DFT results

r²SCAN predicts that an O atom (bonded to 2 Ga and 2 Zn; 3.79 Å from the defect) at an O vacancy holding one H (charge +1; as H on metal; the missing O was bonded to 4 Zn; nearest metals Zn at 1.7 Å, Zn at 2.0 Å, Zn at 2.2 Å, Zn at 2.7 Å and Zn at 3.2 Å) in amorphous Ga-Zn oxide (Ga:Zn = 1:2) (remark: such values missed their lab check; a learned potential made the glass) has an oxygen-17 quadrupolar coupling C_Q of -3.37 MHz and an asymmetry ηQ of the quadrupole coupling tensor of 0.88. harmonic transition-state theory on RPBE//rev-vdW-DF2 predicts that the reaction TaH2(NH3)Cp2* → TaH(NH3)Cp2* + H* on N-terminated ε-TaN(10-11) (remark: an adsorbate's ring lies on the surface, and has nearly left its metal) has a base-10 logarithm of the forward reaction rate constant in s⁻¹ at 200 °C of 9.6, a base-10 logarithm of the forward reaction rate constant in s⁻¹ at 300 °C of 10.3, a base-10 logarithm of the forward reaction rate constant in s⁻¹ at 400 °C of 10.7 and a log₁₀(k_−1/s⁻¹), reverse step, per site with θ = 1 for each reacting adsorbate, T = 300 °C of 7.6.